crystal; system; theory; remark; E_seg at the most stable segregation site, relative to a substitutional site in bulk Al3Sc (negative if bound) [eV]
Sc-site Ru at the commensurate Al3Sc(111)/TaN(0001) heterointerface, with TaN in the WC structure type and Ta-terminated; interfacial solute density of one atom per 0.87 nm², 1:4 surface cells in coincidence at 0°, TaN side strained by -1.6% and -1.6%; RPBE; "not checked against measurements; an idealized interface, with no sites tried inside the TaN"; -0.85